Simulation summary

short-circuited Mo(110)/wurtzite Al<sub>0.67</sub>Sc<sub>0.33</sub>N(0001)/Mo(110) capacitor, 8 cation planes thick, ordered alloy with zigzag chains of the rarer cation, bcc Mo strained to fit the film, abrupt single-domain model, with Ta in place of the metal of the electrode's first plane at its top interface, polarized away from the top interface, at the interface that the polarization points toward by r2SCAN+rVV10 (remark: not checked against measurements) => 2D density of N(film)···Mo(electrode) close contacts 1.2 per nm², smallest interatomic separation between film-side N and electrode-side Mo 2.61 angstrom, mean separation of film N and electrode Mo atoms in contact across the interface 2.61 angstrom, 2D density of Al(film)···Mo(electrode) close contacts 19.3 per nm², smallest interatomic separation between film-side Al and electrode-side Mo 2.75 angstrom, mean separation of film Al and electrode Mo atoms in contact across the interface 3.00 angstrom
shorted FeCAP made of (001)-oriented Pca21 ZrO<sub>2</sub> and Mo(110) electrodes, 8 cation planes thick, bcc Mo strained to fit the film, abrupt single-domain model, polarization counted from cubic fluorite, with 1/2 N added for each outermost cation at its top interface, polarized away from the top interface, at the interface that the polarization points away from by r2SCAN+rVV10 (remark: not checked against measurements) => 2D density of N(film)···Mo(electrode) close contacts 11.3 per nm², smallest interatomic separation between film-side N and electrode-side Mo 2.05 angstrom, mean separation of film N and electrode Mo atoms in contact across the interface 2.14 angstrom, 2D density of O(film)···Mo(electrode) close contacts 20.0 per nm², smallest interatomic separation between film-side O and electrode-side Mo 2.05 angstrom, mean separation of film O and electrode Mo atoms in contact across the interface 2.16 angstrom